{"formula": "AgPdO2", "sg": "Pmna", "xc": "r2SCAN shifted to the HSE06 gap", "calculated absorption onset relative to the band gap [eV]": 0.10, "direct absorption onset at α = 10 μm⁻¹ [eV]": 1.56, "direct-transition absorption coefficient α(589 nm) [per μm]": 25, "ideal solar cell efficiency for a 0.5 μm thick absorber with direct absorption only [%]": 29.1}
{"formula": "Y6OsI10", "sg": "P-1", "xc": "r2SCAN+rVV10 shifted to the HSE06 gap", "calculated absorption onset relative to the band gap [eV]": 0.06, "direct absorption onset at α = 10 μm⁻¹ [eV]": 0.89, "direct-transition absorption coefficient α(589 nm) [per μm]": 5.9, "ideal solar cell efficiency for a 0.5 μm thick absorber with direct absorption only [%]": 14.9}
{"formula": "SrAgSeF", "sg": "P4/nmm", "xc": "r2SCAN shifted to the HSE06 gap", "calculated absorption onset relative to the band gap [eV]": 0.03, "direct absorption onset at α = 10 μm⁻¹ [eV]": 3.63, "direct-transition absorption coefficient α(589 nm) [per μm]": 1.3, "ideal solar cell efficiency for a 0.5 μm thick absorber with direct absorption only [%]": 20.0}
{"formula": "RbTlS", "sg": "P3m1", "xc": "r2SCAN+rVV10 shifted to the HSE06 gap", "calculated absorption onset relative to the band gap [eV]": 0.08, "direct absorption onset at α = 10 μm⁻¹ [eV]": 3.08, "direct-transition absorption coefficient α(589 nm) [per μm]": 0.00, "ideal solar cell efficiency for a 0.5 μm thick absorber with direct absorption only [%]": 15.5}
{"formula": "CaGa2Te4", "sg": "I-4", "xc": "r2SCAN+rVV10 shifted to the HSE06 gap", "calculated absorption onset relative to the band gap [eV]": 0.28, "direct absorption onset at α = 10 μm⁻¹ [eV]": 2.84, "direct-transition absorption coefficient α(589 nm) [per μm]": 0.00, "ideal solar cell efficiency for a 0.5 μm thick absorber with direct absorption only [%]": 10.1}
{"formula": "YBiS3", "sg": "P21/m", "xc": "r2SCAN+rVV10 shifted to the HSE06 gap", "calculated absorption onset relative to the band gap [eV]": 0.57, "direct absorption onset at α = 10 μm⁻¹ [eV]": 3.38, "direct-transition absorption coefficient α(589 nm) [per μm]": 0.00, "ideal solar cell efficiency for a 0.5 μm thick absorber with direct absorption only [%]": 7.0}
{"formula": "FrNiI3", "sg": "P63/mmc", "xc": "r2SCAN+U+rVV10 shifted to the HSE06 gap", "calculated absorption onset relative to the band gap [eV]": 0.25, "direct absorption onset at α = 10 μm⁻¹ [eV]": 3.02, "direct-transition absorption coefficient α(589 nm) [per μm]": 0.00, "ideal solar cell efficiency for a 0.5 μm thick absorber with direct absorption only [%]": 5.6}
{"formula": "Ba4CoRe2O12", "sg": "R-3m", "xc": "r2SCAN+U shifted to the HSE06 gap", "calculated absorption onset relative to the band gap [eV]": 0.36, "direct absorption onset at α = 10 μm⁻¹ [eV]": 3.15, "direct-transition absorption coefficient α(589 nm) [per μm]": 0.00, "ideal solar cell efficiency for a 0.5 μm thick absorber with direct absorption only [%]": 6.3}